First-principles data

## orthorhombic Al₄NAs₃ (Amm2), (010)-plane biaxial strain: +2%
r2SCAN results
total energy per atom referenced to zero strain: 7.832 meV/atom
average in-plane stress (σxx + σyy)/2 (tensile > 0): 3.217 GPa

## tetragonal silver aluminum selenide (AgAlSe₂) (P-4m2), (001)-plane biaxial strain: -1.2%
LDA results
total energy per atom referenced to zero strain: 1.336 meV/atom
average in-plane stress (σxx + σyy)/2 (tensile > 0): -0.757 GPa

## tetragonal ordered In₀.₂Al₀.₈Sb (I-4m2), (001)-plane biaxial strain: -2.4%
PBEsol results
total energy per atom referenced to zero strain: 8.660 meV/atom
average in-plane stress (σxx + σyy)/2 (tensile > 0): -1.967 GPa

## orthorhombic indium(I) sulfide (In₂S) (Cmcm), (001)-plane biaxial strain: -3%
r2SCAN+D4+SOC results
remark: doubtful
total energy per atom referenced to zero strain: 20.86 meV/atom

## AuS (C2/m), -2.25% biaxial strain in the (100) plane, other dimensions held
LDA results
remark: doubtful: it relaxed to a cell whose proportions differ from the given one's by over 8%
total energy per atom referenced to zero strain: 9.894 meV/atom
average in-plane stress (σxx + σyy)/2 (tensile > 0): -3.949 GPa

## LiY2AuO2Te2 (P-4m2), +1.6% uniaxial strain along [100]
PBEsol results
total energy per atom referenced to zero strain: 1.717 meV/atom
σ (uniaxial, tension positive): 1.784 GPa

## anatase titanium dioxide (I4₁/amd), (001)-plane biaxial strain: +1.6%
PET-OMat-S (machine-learned potential) results
total energy per atom referenced to zero strain: 5.311 meV/atom
average in-plane stress (σxx + σyy)/2 (tensile > 0): 4.399 GPa

## 8H-SiC (P63mc), +1.5% uniaxial strain along [1-100]
PBEsol results
total energy per atom referenced to zero strain: 3.304 meV/atom
σ (uniaxial, tension positive): 6.809 GPa